First-principles data

Compound & Space group & System & Functional & Theoretical bandgap energy [eV] \\
\hline
Ta$_3$NaK$_2$O$_9$ & P-3m1, #164 & - & PBEsol & 2.18 \\
Zn$_2$CdBe$_3$Se$_6$ & P3m1, #156 & - & GW (G0W0@HSE06) & 2.81 \\
LaCaNaH$_6$ & P3, #143 & - & HSE06 & 4.15 \\
ordered Hf$_{0.75}$Zr$_{0.25}$O$_2$ & P2/m, #10 & - & HSE06 & 5.47 \\
GaAu$_2$Y$_3$ & P4/mmm, #123 & -0.75% uniaxial strain along [100] & LDA & 0.00 \\
ordered Ga$_{0.2}$Al$_{0.8}$N & I4/m, #87 & - & DD-r²SCANH & 5.45 \\
Li4Se3S & P3m1 & - & PBE0 & 1.97 \\
GaRuMg & Pmmm, #47 & +2.4% biaxial strain in the (100) plane, other dimensions held & HSE06 & 0.00 \\